DFT results

formula  symmetry  case  functional  calculated smallest direct gap [eV]
CdAs2  I4122  at 1.5 GPa  HSE06@PBE  1.415
BeZn3S4  Amm2  -  DD-r2SCANH  4.517